Simulation summary

* monoclinic Hf6ZrN7 (#12), sulfur incorporated on the nitrogen sublattice (site 3 of 4), 1 out of 21: GGA-PBEsol DOS within ~0.4 eV of EF 0.313 states/eV per atom
* hexagonal ordered TaW0.5Mo0.5Se4 (#187), phosphorus incorporated on the selenium sublattice (site 2 of 4), 1 out of 32: rVV10 DOS within ~0.4 eV of EF 0.463 states/eV per atom
* Sc8C3NS3 (R-3m), neutral C-on-S antisite, 30-atom cell: GGA-PBEsol (remark: doubtful: the average over energy may be far from the value at the Fermi level itself, and can even change the other way) DOS within ~0.4 eV of EF 0.297 states/eV per atom
* orthorhombic Ta2W2MoSi10 (#42), neutral vacancy on the silicon sublattice (next to 3 Mo, 5 Si, 1 Ta and 1 W), 45-atom supercell: r²SCAN DOS within ~0.4 eV of EF 0.256 states/eV per atom
* Nb5B2As (Fmmm), neutral H interstitial, 32-atom cell: rev-vdW-DF2 DOS within ~0.4 eV of EF 0.330 states/eV per atom
* cubic ordered Hf0.5Zr0.5V2 (#216), neutral antisite zirconium on the vanadium sublattice, 24-atom supercell: HSEsol DOS within ~0.4 eV of EF 1.375 states/eV per atom
* tetragonal NbNiGe (#139), gallium incorporated on the germanium sublattice, 1 out of 10: r²SCAN DOS within ~0.4 eV of EF 0.623 states/eV per atom
* tetragonal Au5SiSb (#123), gallium incorporated on the gold sublattice (12-fold site), 1 out of 20: N12 DOS within ~0.4 eV of EF 0.305 states/eV per atom